DFT results

When a surface Hf atom (bonded to 6 O, and to Co of the adsorbate; 1.6 Å below the adsorbate-free surface's top heavy atom) beside intact adsorbed CoCp(CO)2 on hydroxylated monoclinic HfO2(-111), with 2.3 terminal OH and 2.3 bridging OH per nm² (coverage 0.76 per nm²) is calculated with r2SCAN ΔSCF on r2SCAN+rVV10 geometries (remark: its lab check passed, but had no case like this; a bond of the surface opens; less sure, as electrons probably drifted into a level that the hole pulls down; less sure for a transition metal in a compound), the Hf 4f7/2 chemical shift referenced to the substrate's own Hf 4f7/2 line is 0.03 eV and the relaxation contribution to the Hf 4f7/2 chemical shift with respect to the substrate peak is -0.22 eV.
We ran PBEsol ΔSCF on r2SCAN+rVV10 geometries on a Hf atom (in C10H11HfO; bonded to O and 10 C, and to O of the surface) of the adsorbed product of the step O-Hf(C5H5)2Cl* + H2O → O-Hf(C5H5)2(OH)* + HCl (earlier: HfCp2Cl2 binds at O-H and loses Cl as HCl) on α-cristobalite SiO2(101) with 4.9 single silanols per nm² (coverage 0.61 per nm²) (remark: not checked against measurements; the product may have lower forms; less sure for a transition metal in a compound) and found that its core-level Hf 4f7/2 binding-energy shift (relative to Hf bonded to 2 Cl and 10 C in gaseous HfCp2Cl2) is -0.27 eV.